Computed values

crystal  symmetry  theory  L*  a* value  b*  chroma in the CIE L*a*b* colour space
Mn2NiSi  F-43m  r2SCAN  72  -2  -3  4